Simulation summary

GGA-PBEsol predicts that AlInP2 (#8) (remark: doubtful) has an electron band mass of 0.22 mₑ. revTPSS gives In2Ga6P6SbAs (P1) an electron band mass of 0.08 mₑ. r2SCAN+D4 predicts that Al2GaInO6 (#8) has an electron band mass of 0.32 mₑ. GGA-PBE gives a nanosheet of MoNbReS6 (#8) (number of layers: 1) (remark: doubtful) an electron band mass of 0.77 mₑ. r²SCAN predicts that MgO6TaV (#38) (remark: doubtful) has an electron band mass of 2.58 mₑ. GGA-PBEsol predicts that Al2InN8Sc3Y2 (#6) has an electron band mass of 0.33 mₑ. GGA-PBEsol predicts that Na3Li3Cl4Br2 (C2/m) has an electron band mass of 0.38 mₑ. r2SCAN+D4 gives BiSbTe3 (#8) (remark: doubtful: the gap is so narrow that the bands may be inverted) an electron band mass of 0.10 mₑ. GGA-PBEsol predicts that IPZn2 (#156) has an electron band mass of 0.18 mₑ. rev-vdW-DF2 gives PtAsF (P3m1) an electron band mass of 0.75 mₑ. GGA-PBE predicts that LiNbO6Sc2 (#6) (remark: doubtful) has an electron band mass of 2.33 mₑ. mBJ predicts that BiF4In (#4) (remark: doubtful) has an electron band mass of 0.90 mₑ. GGA-PBEsol gives MgO5Zn4 (#8) an electron band mass of 0.18 mₑ. GGA-PBE predicts that Sn2SiGeO8 (Pmmm) has an electron band mass of 0.22 mₑ. LDA predicts that C4KY (#12) has an electron band mass of 0.75 mₑ. rev-vdW-DF2 gives Cl4Cr3InO4 (#42) (remark: doubtful) an electron band mass of 1.48 mₑ. r2SCAN+D3(BJ) predicts that a nanosheet of GaInSe2 (#156) (number of layers: 1) has an electron band mass of 0.18 mₑ. LDA gives GeN4SiSn (#8) an electron band mass of 0.20 mₑ. LDA gives a sheet of HfSn2S6 (C2/m) (1 layer) (remark: doubtful) an electron band mass of 0.54 mₑ. optB86b-vdW gives GeO12Si4Sn (#21) an electron band mass of 0.80 mₑ. GGA-PBE predicts that As2Ga2InP (#119) has an electron band mass of 0.03 mₑ. GGA-PBEsol predicts that AlGaLa2O6 (#148) has an electron band mass of 1.40 mₑ. GGA-PBE gives AlGaInP3 (#44) an electron band mass of 0.13 mₑ. rev-vdW-DF2 gives a nanosheet of GaSe (#12) (number of layers: 1) an electron band mass of 0.31 mₑ.